[PBEsol] CaS2O5 in C2/c, keeping the CaSe2O5 lattice: mean NN distance = 1.631 Å, mean bond length between the S site and its 3 nearest neighbours = 1.580 Å
[r2SCAN] YSc2In2N5 in R3m, +1.5% axial strain along [0001] at fixed cross-section: mean NN distance = 2.321 Å, d_min(In–first shell) = 2.338 Å, distance from indium to the furthest atom in its first coordination sphere = 2.358 Å